Computed values

the AgBGeO4 (100) surface (space group #82) (12.1 Å thin film) was studied in r²SCAN, where its surface energy equals 1.32 J m-2.
Within PBEsol, the Mg2Y3Ag (110) surface (space group #123) (7.8 Å thin film) is found to have a surface energy of 1.09 J m-2.
the PbCdSnTe3 (100) surface (space group #44) (4.4 Å thin film) was studied in vdW-DF2 (remark: doubtful: it includes the strain energy of another functional's geometry), where its surface energy equals 0.18 J m-2.
the Mg2RuSn (11-20) surface (space group #194) (9.1 Å thin film) was studied in MS-B86bl (remark: doubtful: it includes the strain energy of another functional's geometry), where its surface energy equals 1.12 J m-2.
Within HSE03, the Nb5Se4 (110) surface (space group #87) (13.9 Å thin film) (remark: doubtful: it includes the strain energy of another functional's geometry) is found to have a surface energy of 0.60 J m-2.
the Ga4AlN2As3 (11-20) surface (space group #160) (5.5 Å thin film) was studied in HSE06 (remark: doubtful: it includes the strain energy of another functional's geometry), where its surface energy equals 0.39 J m-2.
Within SevenNet-l3i5 (machine-learned potential), the VPd3 (0001) surface (space group #194) (8.8 Å thin film) is found to have a surface energy of 1.15 J m-2.
Within PBEsol, the Sc4Ag2ZnGa (11-20) surface (space group #166) (7.1 Å thin film) is found to have a surface energy of 1.36 J m-2.
the TaPt (101) surface (space group #123) (9.2 Å thin film) was studied in EAM (force field), where its surface energy equals 1.77 J m-2.
The (010) surface of Cu2ZnSiSSe3 (space group Cm) (3.8 Å film) was studied in LDA (remark: doubtful: it includes the strain energy of another functional's geometry), where its surface energy equals 0.61 J m-2.
Within HSE06, the (110) surface of BaSn2O3 (space group C2/c) (15.0 Å film) is found to have a surface energy of 0.39 J m-2.
Within WC, the RuCuGa2 (110) surface (space group #123) (8.8 Å thin film) (remark: doubtful: it includes the strain energy of another functional's geometry) is found to have a surface energy of 1.38 J m-2.
Within MACE-MPA-0 (machine-learned potential), the MgCdTe2 (110) surface (space group #31) (11.9 Å thin film) is found to have a surface energy of 0.21 J m-2.
the AuAg8 (110) surface (space group #139) (6.1 Å thin film) was studied in r2SCAN+SOC (remark: doubtful: it includes the strain energy of another functional's geometry), where its surface energy equals 1.06 J m-2.
the GaAlSb2 (100) surface (space group #31) (8.7 Å thin film) was studied in PET-OMat-S (machine-learned potential), where its surface energy equals 0.44 J m-2.
the Zr3Ti2TaN6 (010) surface (space group #12) (14.0 Å thin film) was studied in HSE06 (remark: doubtful: it includes the strain energy of another functional's geometry), where its surface energy equals 2.54 J m-2.
Within PET-OMAD-S (machine-learned potential), the Ru6Pt (100) surface (space group #12) (13.3 Å thin film) is found to have a surface energy of 2.81 J m-2.
Within HSE06, the (10-11) surface of YNi6Ge6 (space group P6/mmm) (7.7 Å film) (remark: doubtful: it includes the strain energy of another functional's geometry) is found to have a surface energy of 1.32 J m-2.
the Zr2Ga (10-10) surface (space group #194) (12.5 Å thin film) was studied in r²SCAN, where its surface energy equals 2.02 J m-2.
Within r²SCAN, the (100) face of Z phase (TaCrN) (12.0 Å thin film) is found to have a surface energy of 3.55 J m-2.
Within optPBE-vdW, the BaPd2Ga (010) surface (space group #59) (13.9 Å thin film) (remark: doubtful: it includes the strain energy of another functional's geometry) is found to have a surface energy of 0.98 J m-2.
the α-thorium tetrachloride (110) surface (9.1 Å thin film) was studied in r²SCAN, where its surface energy equals 0.22 J m-2.
Within PBEsol, the V4Mo5 (110) surface (space group #139) (19.4 Å thin film) is found to have a surface energy of 2.96 J m-2.
the Au2Ag8In (001) surface (space group #12) (6.2 Å thin film) was studied in r²SCAN, where its surface energy equals 1.12 J m-2.